PBEsol run on BaScB2O6 (space group R-3), Ge substituting for B, 1 in 8 finished: substitution energy E_sub = 1.83 eV
LDA run on Ca3Mg2Ag (space group P4/mmm, #123) finished: DOS near EF (about ±0.4 eV) = 0.801 states/eV per atom
PBEsol run on RhAu4, (101)-oriented film, ~10 Å thick ({531} of the parent cubic lattice), outermost Au replaced by Ag finished: average nearest-neighbor distance = 2.763 angstrom, height difference Δz between the highest and lowest atoms = 9.399 angstrom, substituent–host nearest-neighbor distance in the film = 2.757 angstrom
HSE06 run on LiCrSe2(11-20) (space group R-3m, #166), thickness t = 3.7 Å finished: net magnetization = 0.75 μ_B/atom
PET-MAD-S 1.6 (machine-learned potential) run on Sc6Sb5Te (space group C2/m, #12) finished: shear modulus (VRH average) = 35.99 GPa, VRH-averaged elastic modulus E = 90.80 GPa, Hill-averaged Poisson ratio = 0.262, longitudinal sound speed in the polycrystalline material = 4.532 km/s, transverse elastic wave velocity in the polycrystal = 2.575 km/s, θD from the mean sound velocity = 289.0 K
PBEsol run on Ta2Mo5 (space group R-3m, #166) finished: elastic stiffness constant C33 = 378.2 GPa, elastic stiffness constant C44 = 131.5 GPa, Hill-averaged Poisson ratio = 0.310, longitudinal sound speed in the polycrystalline material = 5.729 km/s, transverse elastic wave velocity in the polycrystal = 3.005 km/s, θD from the mean sound velocity = 397.9 K
SevenNet-0 (machine-learned potential) run on VFe5C2 (space group P2_1, #4) finished: K0 = 182 GPa
r²SCAN run on Hf5Si4 (space group P4_12_12, #92), Zr replacing Hf (Zr_Hf) (6-fold site), 1 out of 20 finished: DOS near EF (about ±0.4 eV) = 0.478 states/eV per atom
r²SCAN run on VPd2Cu, (110) film, about 8 Å thick, with Li for the outermost Cu finished: work function φ = 3.92 eV
rMS-RPBEl run on K2BaTa3O9 (space group P-3m1, #164), Nb replacing Ta (Nb_Ta) (site 2 of 2), 1 out of 6 finished: DOS near EF (about ±0.4 eV) = 0.140 states/eV per atom
r²SCAN run on AgCuO2 (space group P21/c), (010) surface, 9.8 Å film finished: theoretical electronic band gap = 0.00 eV
PBEsol+SOC run on Sr2GdO4(010) (space group Pbam, #55), thickness t = 5.0 Å finished: work function φ = 4.01 eV
r²SCAN+rVV10 run on NaGeP (space group P63mc), (11-20) surface, 10.9 Å film finished: surface energy σ = 0.89 J/m²
PBEsol run on ScTiRh (space group P4/nmm, #129), Fe replacing Rh (Fe_Rh), 1 out of 8 finished: DOS near EF (about ±0.4 eV) = 1.035 states/eV per atom
r²SCAN run on SrZnOTe (space group P6_3mc, #186), neutral Sr vacancy (V_Sr), supercell size: 32 atoms (remark: doubtful) finished: total magnetic moment per cell = 0.222 Bohr magnetons, highest spin magnetic moment among all atomic sites = 0.056 Bohr magnetons
mBEEF run on Sc6ZnBi2 (space group P-62m), neutral Zn-on-Bi antisite, 27-atom cell, from the pure elements (remark: doubtful: it includes the strain energy of another functional's geometry) finished: ΔEf = 1.59 eV
PBEsol run on LaNiO2 (space group P4/mmm, #123), Ba replacing La (Ba_La), 1 out of 8 finished: a = 3.883 angstrom, lattice parameter c = 3.403 angstrom, average nearest-neighbor distance at the 8-coordinate dopant site = 2.704 angstrom, relative variation of the volume per atom = 1.425 %
HSE06 run on Ti2In2N(10-11) (space group R-3m, #166), thickness t = 10.8 Å (remark: doubtful: it includes the strain energy of another functional's geometry) finished: surface energy σ = 1.64 J/m²
r²SCAN run on SnMoO4 (space group I4_1md, #109) (remark: not the ground state) finished: DOS near EF (about ±0.4 eV) = 0.157 states/eV per atom, spin polarization near EF = 99.38 %, highest spin magnetic moment among all atomic sites = 1.317 Bohr magnetons
HSE06 run on TlMnCl3(010) (space group Pnma, #62), thickness t = 5.6 Å finished: highest spin magnetic moment among all atomic sites = 4.462 Bohr magnetons
r²SCAN run on NaLiPbGeCl6 (space group R3, #146) finished: effective mass of electrons = 1.11 m0
rVV10 run on Hf2ZrTaS8 (space group P2/m, #10), neutral S vacancy (V_S) (site 3 of 4), supercell size: 24 atoms finished: DOS near EF (about ±0.4 eV) = 0.487 states/eV per atom
LDA run on SrGa2S4 (space group I422, #97) finished: average volume per atom = 22.0 Å³ per atom
EAM (force field) run on CoPdNi2 (space group P4/mmm), (110) surface, 9.1 Å film finished: surface energy σ = 1.76 J/m²
PBEsol run on Ta4VCrFe2 (space group P4/mmm) finished: theoretical electronic band gap = 0.00 eV
AM05 run on Cs2KNiF6 (space group Fm-3m, #225), Sr replacing Cs (Sr_Cs), 1 out of 8 finished: DOS near EF (about ±0.4 eV) = 0.410 states/eV per atom, spin polarization near EF = -16.02 %, total magnetic moment per cell = 6.915 Bohr magnetons, highest spin magnetic moment among all atomic sites = 1.877 Bohr magnetons
PET-OMAD-S (machine-learned potential) run on WAl (space group Fd-3m), (111) surface, 10.8 Å film finished: surface energy σ = 2.31 J/m²
HSE06 run on LiGeBiTe3 (space group P3m1), (11-20) surface, 8.5 Å film finished: VBM depth below vacuum = 4.91 eV
LDA run on Pb2SeO4F2(001) (space group C2/c, #15), thickness t = 8.3 Å finished: surface energy σ = 0.42 J/m²
r²SCAN run on SrCaIr2Si2 (space group P4mm, #99), neutral Ir vacancy (V_Ir), supercell size: 24 atoms finished: DOS near EF (about ±0.4 eV) = 0.478 states/eV per atom
rVV10 run on Zr2TiSnS2Se6 (space group P1, #1) finished: ΔEf = -1.04 eV per atom
MS-B86bl run on BaSrSi(110) (space group F-43m, #216), thickness t = 5.5 Å finished: E_vac − E_CBM = 1.82 eV